An O atom (bonded to 2 Ga and 1 Zn; 2.74 Å from the defect) at an O vacancy holding one H (charge -1; as H on metal; the missing O was bonded to 1 In and 2 Ga; nearest metals Ga at 1.5 Å, Zn at 1.6 Å, Zn at 2.3 Å, Ga at 2.5 Å and Ga at 3.0 Å) in amorphous InGaZnO4 was studied in LAK on r²SCAN geometries (remark: such values missed their lab check; a learned potential made the glass; metals trap two of the electrons, and in HSE06 such forms are almost never as stable as charge +1), where its ¹⁷O quadrupolar coupling constant C_Q equals 3.82 MHz.